Computed values

r2SCAN predicts that monoclinic SrCaSi2N4 (Pc) has a density of 3.95 g cm⁻³, an energy relative to competing phases of 42 meV per atom and an E_coh of 5.42 eV per atom.
PBE+U gives VTcF6 (R-3) a density of 3.63 g cm⁻³.
r²SCAN+rVV10 predicts that Ta2CS (P63/mmc) has a density of 12.46 g cm⁻³, an E_coh of 7.71 eV per atom and a D(EF) of 0.372 per eV per atom.
r2SCAN gives Li3Rh3O8 (R-3m) a density of 5.10 g cm⁻³, an energy relative to competing phases of 43 meV per atom, an E_coh of 4.41 eV per atom and a D(EF) of 0.38 per eV per atom.